[ωB97X-D3(BJ)] gaseous YCl3(PMe3)⁻, doublet, anion of: trichloro(trimethylphosphine)yttrium: widest Cl–Y–P angle = 165 degrees